Computed values

Task: estimate the r²SCAN+rVV10 result for a surface In atom (bonded to 4 O, and to Cl of the adsorbate; 1.3 Å below the adsorbate-free surface's top heavy atom) beside intact adsorbed TiCl4 on amorphous InGaZnO4 with 6.9 OH groups/nm² (surface coverage 0.86 nm⁻²) (remark: one small patch, and a learned potential made the glass; the surface is metastable, as it has a lower form; a bond of the surface opens).
Answer: distance from In to its nearest bonded O neighbour 2.02 Å, longest In–O bond length 2.19 Å and In(surface)-Cl(adsorbate) bond distance 2.52 Å

Task: estimate the r²SCAN+rVV10 result for a surface In atom (bonded to 5 O, and to Cl of the adsorbate; 1.0 Å below the adsorbate-free surface's top heavy atom; one of 2 alike) beside reacted SiMe3Cl (split into C3H9Si (on O) and Cl (on In)) on clean (111) facet of bixbyite-structured In2O3 (surface coverage 0.56 nm⁻²) (remark: other products may be lower).
Answer: distance from In to its nearest bonded O neighbour 2.11 Å, longest In–O bond length 2.30 Å and In(surface)-Cl(adsorbate) bond distance 2.67 Å